Computed values

| Formula | Functional | Remark | Top optical phonon [cm-1] |
|---|---|---|---|
| L21 MnRh2Ti | PET-OMat-S (machine-learned potential) | without LO-TO splitting | 221 |